Crystal	System	Method	Remark	Isotope shift of the harmonic wavenumber (¹⁰B in place of ¹¹B at the defect's B) [cm-1]
GaN (gallium nitride)	complex formed by a boron-on-gallium substitution and a scandium-on-gallium substitution (BGa–ScGa), charge +1, Cs symmetry, local vibrational mode: the 6th highest of 8, in a phonon gap	r²SCAN	its lab check passed, but had no case like this	5.1